DFT results

rhombohedral Nb3Se8Zr (space group #166), -1.2% biaxial strain in the (0001) plane by r2SCAN+rVV10 → D(E) averaged from about 0.4 eV below to about 0.4 eV above EF 0.491 states/eV per atom, total energy per atom referenced to zero strain 3.635 meV atom⁻¹, mean in-plane stress (negative in compression) -1.917 GPa
monoclinic Au8Cu2Mn (space group #12) by r2SCAN meta-GGA → D(E) averaged from about 0.4 eV below to about 0.4 eV above EF 0.289 states/eV per atom, spin polarization near the Fermi level -3.81 %, maximum site-projected spin moment 4.374 μB
hexagonal Al4Hf5 (space group #193) by r2SCAN+SOC → D(E) averaged from about 0.4 eV below to about 0.4 eV above EF 0.737 states/eV per atom
monoclinic Nb3S7TeW (space group #6), -2.4% biaxial strain in the (001) plane by v2-sregTM → D(E) averaged from about 0.4 eV below to about 0.4 eV above EF 0.621 states/eV per atom
orthorhombic LaPdZn (space group #62), +2% uniaxial strain along [001], other dimensions held by DFT (PBEsol) → D(E) averaged from about 0.4 eV below to about 0.4 eV above EF 0.651 states/eV per atom, total energy per atom referenced to zero strain 2.803 meV atom⁻¹, uniaxial stress σ (positive in tension) 2.177 GPa
monoclinic As2Ni8P (space group #12) by r2SCAN+rVV10 → D(E) averaged from about 0.4 eV below to about 0.4 eV above EF 0.534 states/eV per atom
monoclinic AsIn8P3Sb2 (space group #6) by PBEsol+D3(BJ) → D(E) averaged from about 0.4 eV below to about 0.4 eV above EF 0.363 states/eV per atom
orthorhombic Al6Co2NiRh2Ru (space group #25) by DFT (PBEsol) → D(E) averaged from about 0.4 eV below to about 0.4 eV above EF 0.358 states/eV per atom
VNiAs (space group Pnma), +2% uniaxial strain along [100] by MGGAC → D(E) averaged from about 0.4 eV below to about 0.4 eV above EF 0.576 states/eV per atom
W3TiSe8 (space group P-6m2) by rev-vdW-DF2 → D(E) averaged from about 0.4 eV below to about 0.4 eV above EF 0.193 states/eV per atom
Pt5S3Se6Te (space group P3m1), +1.5% biaxial strain in the (0001) plane by HSE06+D3(BJ) → D(E) averaged from about 0.4 eV below to about 0.4 eV above EF 0.200 states/eV per atom
Sm2YMn4Sn4 (space group Immm) by HSE06 hybrid DFT → D(E) averaged from about 0.4 eV below to about 0.4 eV above EF 0.436 states/eV per atom, spin polarization near the Fermi level -1.72 %, maximum site-projected spin moment 5.916 μB